Within r2SCAN, SrLa$_{4}$O$_{6}$ in C2/m, monoclinic is found to have a magnetic moment per atom of 0.00 μB per atom.
Within r2SCAN, Rb$_{2}$Si$_{2}$O$_{5}$ (rubidium disilicate) in C2/c, monoclinic is found to have a magnetic moment per atom of 0.00 μB per atom.
Within PBEsol, Sc$_{2}$Ga$_{5}$O$_{10}$ in R$\bar{3}$m, rhombohedral is found to have a magnetic moment per atom of 0.00 μB per atom.
Within r2SCAN, Zr10Al9C16 in P63mc is found to have a magnetic moment per atom of 0.00 μB per atom.
Sc3SiSe2 in Immm was studied in PBEsol, where its magnetic moment per atom equals 0.00 μB per atom.
Within r2SCAN, PrFeO$_{4}$ in P2/c, monoclinic (remark: 4f moments left out) is found to have a magnetic moment per atom of 0.00 μB per atom.
Within r2SCAN, K$_{5}$TaO$_{4}$ in P4/nbm, tetragonal is found to have a magnetic moment per atom of 0.00 μB per atom.
Lu$_{2}$CN in R$\bar{3}$m, rhombohedral was studied in r2SCAN (remark: the magnetic order is undecided), where its magnetic moment per atom equals 0.12 μB per atom.